| Crystal | Symmetry | Functional | Slope of σ(¹⁹F) vs ΔV/V [ppm per %] | max. ¹⁹F chemical shielding span (σ33 − σ11) [ppm] |
|---|---|---|---|---|
| LaRhF6 | R-3 | r²SCAN-L | 0.89 | 541 |